Simulation summary

At the HSE06 on r2SCAN geometries level, a Zn atom (bonded to 3 O; to 4 O without the defect; 1.78 Å from the defect) at an O vacancy (charge 0; the missing O was bonded to 4 Zn; nearest metals Zn at 1.6 Å, Zn at 1.8 Å, Zn at 1.8 Å, Zn at 2.2 Å and Zn at 2.7 Å) in amorphous In-Zn oxide (In:Zn = 1:5) (remark: such values missed their lab check; a learned potential made the glass; it may ionize in a larger cell) shows a ⁶⁷Zn quadrupolar coupling constant C_Q of 13.0 MHz.
According to LAK on r2SCAN geometries, a Zn atom (bonded to 4 O; 3.30 Å from the defect) (the lower in coupling of 2 such) at an O vacancy holding one H (charge -1; as H on metal; the missing O was bonded to 1 Ga and 3 Zn; nearest metals Ga at 1.6 Å, Zn at 1.7 Å, Zn at 2.1 Å, Zn at 2.2 Å and Zn at 3.0 Å) in amorphous gallium-zinc oxide (1:5 Ga:Zn) (remark: such values missed their lab check; a learned potential made the glass; it may ionize in a larger cell; metals trap two of the electrons, and in HSE06 such forms are almost never as stable as charge +1) has a ⁶⁷Zn quadrupolar coupling constant C_Q of -18.6 MHz.
According to LAK on r2SCAN geometries, a Zn atom (with a share of the trapped electrons; neighbours O at 1.93, 2.00 and 2.08 Å; nearest metal In at 2.52 Å; 1.8 Å from the defect) at an O vacancy with one H 2.7 Å away (charge -1; as H on metal; the missing O was bonded to 1 In, 1 Ga and 1 Zn; the metals nearest to the vacant site are Zn at 1.8 Å, In at 1.8 Å, In at 2.8 Å, In at 2.9 Å and Ga at 3.1 Å) in amorphous In-Ga-Zn oxide (In:Ga:Zn = 4:2:3) (remark: such values missed their lab check; a learned potential made the glass; metals trap two of the electrons, and in HSE06 such forms are almost never as stable as charge +1) has a ⁶⁷Zn quadrupolar coupling constant C_Q of 16.5 MHz and a quadrupolar asymmetry parameter ηQ of 0.51.
According to r2SCAN, a Zn atom (with a share of the trapped electrons; neighbours O at 1.98, 2.05 and 2.10 Å; nearest metal Zn at 2.45 Å; 4.29 Å from the defect) at interstitial H (charge -1; as a hydroxyl; nearest metals Zn at 2.4 Å, Zn at 2.4 Å, Zn at 2.7 Å, Zn at 2.8 Å and Zn at 2.9 Å) in amorphous indium-zinc oxide (1:3 In:Zn) (remark: such values missed their lab check; a learned potential made the glass; it may ionize in a larger cell; metals trap two of the electrons, and in HSE06 such forms are almost never as stable as charge +1; includes a lasting rearrangement of the glass) has a ⁶⁷Zn quadrupolar coupling constant C_Q of 43.1 MHz and a quadrupolar asymmetry parameter ηQ of 0.15.
At the HSE06 on r2SCAN geometries level, a Zn atom (bonded to 4 O; 3.37 Å from the defect) at an O vacancy holding one H (charge +1; as H on metal; the missing O was bonded to 3 In and 1 Ga; nearest metals Ga at 1.7 Å, In at 2.4 Å, In at 2.4 Å, In at 2.8 Å and Zn at 3.5 Å) in amorphous 5:1:6 indium-gallium-zinc oxide (remark: such values missed their lab check; a learned potential made the glass) shows a ⁶⁷Zn quadrupolar coupling constant C_Q of 18.7 MHz.
According to LAK on r2SCAN geometries, a Zn atom (bonded to 4 O; 3.66 Å from the defect) at an O vacancy (charge +2; the missing O was bonded to 2 Ga and 2 Zn; nearest metals Ga at 1.8 Å, Ga at 2.0 Å, Zn at 2.1 Å, Zn at 2.6 Å and Zn at 3.4 Å) in amorphous gallium-zinc oxide (1:1 Ga:Zn) (remark: such values missed their lab check; a learned potential made the glass) has a ⁶⁷Zn quadrupolar coupling constant C_Q of 40.8 MHz.
According to r2SCAN, a Zn atom (bonded to 4 O; 2.99 Å from the defect) at interstitial H (charge +1; as a hydroxyl; nearest metals Ga at 2.3 Å, Zn at 2.4 Å, Ga at 2.5 Å, Ga at 2.5 Å and Zn at 2.6 Å) in amorphous gallium-zinc oxide (2:1 Ga:Zn) (remark: such values missed their lab check; a learned potential made the glass) has a ⁶⁷Zn quadrupolar coupling constant C_Q of -29.6 MHz and a quadrupolar asymmetry parameter ηQ of 0.32.
According to LAK on r2SCAN geometries, a Zn atom (bonded to 4 O; to 5 O without the defect; 2.92 Å from the defect) at interstitial H (charge +1; as a hydroxyl; nearest metals Ga at 2.3 Å, Ga at 2.8 Å, Ga at 2.9 Å, Zn at 2.9 Å and Ga at 3.1 Å) in amorphous gallium-zinc oxide (5:1 Ga:Zn) (remark: such values missed their lab check; a learned potential made the glass) has a ⁶⁷Zn quadrupolar coupling constant C_Q of 27.1 MHz.
According to LAK on r2SCAN geometries, a Zn atom (bonded to 5 O; to 4 O without the defect; 2.19 Å from the defect) at an O vacancy (charge +2; the missing O was bonded to 2 Ga and 1 Zn; nearest metals Ga at 1.4 Å, Zn at 2.2 Å, Ga at 2.5 Å, Zn at 2.7 Å and Zn at 2.8 Å) in amorphous 2:1:3 indium-gallium-zinc oxide (remark: such values missed their lab check; a learned potential made the glass; includes a lasting rearrangement of the glass) has a ⁶⁷Zn quadrupolar coupling constant C_Q of 11.1 MHz.
At the LAK on r2SCAN geometries level, a Zn atom (bonded to 4 O; 3.23 Å from the defect) at an O vacancy holding one H (charge -1; as H on metal; the missing O was bonded to 1 In and 2 Zn; nearest metals Zn at 1.6 Å, Zn at 1.8 Å, In at 1.8 Å, In at 2.8 Å and Zn at 2.8 Å) in amorphous 1:1:4 indium-gallium-zinc oxide (remark: such values missed their lab check; a learned potential made the glass; metals trap two of the electrons, and in HSE06 such forms are almost never as stable as charge +1; the sign means little, as η is near 1) shows a ⁶⁷Zn quadrupolar coupling constant C_Q of 20.1 MHz.
According to HSE06 on r2SCAN geometries, a Zn atom (bonded to 4 O at 1.93 to 2.02 Å) in amorphous 1:3:6 indium-gallium-zinc oxide (defect-free, quenched sample 8) (remark: such values missed their lab check; a learned potential made the glass) has a ⁶⁷Zn quadrupolar coupling constant C_Q of 14.9 MHz.
According to LAK on r2SCAN geometries, a Zn atom (bonded to 6 O; 3.64 Å from the defect) at an O vacancy holding one H (charge +1; as H on metal; the missing O was bonded to 1 In and 2 Zn; nearest metals Zn at 1.9 Å, Zn at 2.0 Å, In at 2.1 Å, In at 3.3 Å and Ga at 3.4 Å) in amorphous 3:1:2 indium-gallium-zinc oxide (remark: such values missed their lab check; a learned potential made the glass) has a ⁶⁷Zn quadrupolar coupling constant C_Q of 14.0 MHz.